With vdW-DF2, we obtain for pyridine adsorbed on bare ZrN(100) (coverage 0.73 per nm², intact) a shortest bond from adsorbate N to surface Zr of 2.25 Å. With optB88-vdW//rev-vdW-DF2, we obtain for the reaction iPr-amd* → CH3CH(CH3)NCCH3* + CH3CH(CH3)N* on Al-terminated Ni2Al3(10-11) (iPr-amd: N,N'-diisopropylacetamidinate) (remark: not checked against measurements) a reaction energy (each species adsorbed separately) of -0.95 eV. Calculations on cyclo-CCCHCH(O)CHCH adsorbed on Ir(100) with rev-vdW-DF2 (remark: this method missed its lab check) yield a formation energy (against H2O(g), CH4(g) and H2(g)) of 5.92 eV. With rev-vdW-DF2, we obtain for CH₃ on silicon-terminated CoSi₂(111) with a pre-existing N,N′-diisopropylacetamidinate (iPr-amd) coverage of 1.3 per nm² (1.49 nm² cell, iPr-amd: N,N'-diisopropylacetamidinate) a net Bader charge on the adsorbate of -0.64 e, a work function change on adsorption of -0.04 eV and a highest harmonic wavenumber of the adsorbate of 3055 cm-1.